Computed values

r²SCAN+U run on Mn3Fe(PO4)4 (Pm) finished: elastic constant (C44) = 20.7 GPa, elastic constant (C55) = 53.3 GPa, elastic constant (C66) = 22.2 GPa, elastic constant (C15) = -1.5 GPa, elastic constant (C25) = -4.4 GPa, elastic constant (C35) = -1.2 GPa
r²SCAN run on Sc2ZrInB (P4/mmm) finished: elastic constant (C11) = 204 GPa, elastic constant (C12) = 39.8 GPa, elastic constant (C13) = 32.3 GPa, elastic constant (C33) = 235 GPa, elastic constant (C44) = 70.0 GPa, elastic constant (C66) = 70.6 GPa
r²SCAN run on Ti2FeIr2CuIn2 (P-4m2) finished: elastic constant (C11) = 264 GPa, elastic constant (C12) = 103 GPa, elastic constant (C13) = 159 GPa, elastic constant (C33) = 207 GPa, elastic constant (C44) = 80.3 GPa, elastic constant (C66) = 28.4 GPa
r²SCAN run on SrLaGa2 (Amm2) finished: elastic constant (C11) = 81.8 GPa, elastic constant (C12) = 23.0 GPa, elastic constant (C13) = 27.7 GPa, elastic constant (C22) = 78.2 GPa, elastic constant (C23) = 29.9 GPa, elastic constant (C33) = 48.1 GPa
r²SCAN run on Zn3Sb4O6F6 (I-43m) finished: elastic constant (C11) = 126 GPa, elastic constant (C12) = 58.7 GPa, elastic constant (C44) = 27.4 GPa
r²SCAN run on Ca2Co3Ir2B4 (Fmmm) finished: elastic constant (C11) = 365 GPa, elastic constant (C12) = 70.6 GPa, elastic constant (C13) = 94.1 GPa, elastic constant (C22) = 262 GPa, elastic constant (C23) = 116 GPa, elastic constant (C33) = 385 GPa
r²SCAN run on SrZr3N4 (P63/mmc) finished: elastic constant (C11) = 394 GPa, elastic constant (C12) = 112 GPa, elastic constant (C13) = 106 GPa, elastic constant (C33) = 400 GPa, elastic constant (C44) = 129 GPa
r²SCAN run on HoScS3 (Pnma) finished: elastic constant (C11) = 188 GPa, elastic constant (C12) = 58.4 GPa, elastic constant (C13) = 62.9 GPa, elastic constant (C22) = 114 GPa, elastic constant (C23) = 46.6 GPa, elastic constant (C33) = 123 GPa